DFT results

Compound & Space group & Case & Functional & Remark & Electron effective mass m* [m₀] \\
\hline
MgCdZn2O4 & P3m1, trigonal & -1% uniaxial strain along [11-20] & PBE & - & 0.17 \\
Ge8SSe7 & Cm, monoclinic & -2.25% uniaxial strain along [010] & rev-vdW-DF2 & - & 0.24 \\
yttrium(III) oxide & R-3c, rhombohedral & -1.5% biaxial strain in the (0001) plane & PBEsol & - & 0.47 \\
beta-germanium(IV) nitride & - & - & LAK & - & 0.25 \\
ReCu2Cl6 & R-3, rhombohedral & - & rVV10 & not the ground state; doubtful & 1.35 \\
BaSnP2O8 & C2/m, monoclinic & +2.4% uniaxial strain along [001] & r²SCAN+D3(BJ)-ATM & - & 0.62 \\
Ga2Al2PAs3 & P-4m2, tetragonal & -1% biaxial strain in the (001) plane & r²SCAN+D3(BJ)-ATM & - & 0.33 \\
HfSiC2 & P63mc, hexagonal & - & PBE & - & 0.33 \\
Na2TaNbO6 & P4/mmm, tetragonal & +2.25% shear strain between [001] and [100] & PBEsol & doubtful & 0.40 \\
HfZrTi2O8 & C222 & - & r²SCAN & doubtful & 0.83 \\
W2MoS6 & - & sheet & GFN1-xTB (tight binding) & - & 0.48 \\
HfGe3O8 & Immm, orthorhombic & - & r²SCAN & - & 0.27 \\
MoWS4 & P-6m2, hexagonal & +1.6% biaxial strain in the (0001) plane & rev-vdW-DF2 & - & 0.65 \\
CsNa2CuTe2 & P4mm & - & LDA & - & 0.10 \\
SnSiO4 & P21, monoclinic & +1% biaxial strain in the (010) plane & PBEsol & - & 0.54 \\
Na3V6N11 & P4bm, tetragonal & -3% uniaxial strain along [100], other dimensions held & r²SCAN & - & 1.94 \\